DFT results

The initial uptake of tricarbonyl(2,3-dimethylbutadiene)ruthenium with no inhibitor on Mo(110), with half a layer of O in threefold hollows (2×1) versus methylated amorphous SiO2 (a model of SiOCH), with 2.8 Si-CH3 and 1.4 OH per nm² (precursor at 10 Pa) was studied in transition-state theory on optB88-vdW//r2SCAN+rVV10 (no better than guessing on published processes) (remark: r2SCAN+rVV10 missed its lab check on sticking probabilities; first steps on ideal surfaces, not a film's selectivity; one patch of a glass that a learned potential made; the slab may have a lower form; this approach missed its lab check on selectivity; uptake on O-covered Mo may be too high; uptake on SiOCH may be too low), where its log10 of the uptake rate on O-covered Mo over that on SiOCH (150 °C) equals 10.5.